[LDA] wurtzite Al0.67Sc0.33N with C on 2.08% of the anion sites and O on 2.08% of the anion sites, stress-free, one quasi-random Al32Sc16CN46O cell (remark: the same calculation in r2SCAN+rVV10 missed its lab check): kt2 (electromechanical coupling) = 25.6 %